Crystal	Symmetry	System	Theory	Remark	Substitution energy [eV]
Sn5Ba3	Cmcm	barium-site calcium (10-fold site), substituted fraction x = 1/12	optPBE-vdW	doubtful: it includes the strain energy of another functional's geometry	0.67
stephanite (Ag5SbS4)	-	antimony-site lead, substituted fraction x = 1/4	DFT-r2SCAN	-	0.04
Al2MgSe4	P-42m	aluminum-site gallium, substituted fraction x = 1/8	DFT-HSE06	-	0.76
SnHfS4	C2/m	sulfur-site chlorine (next to 2 Hf and 1 Sn), substituted fraction x = 1/24	r2SCAN+rVV10	-	-1.14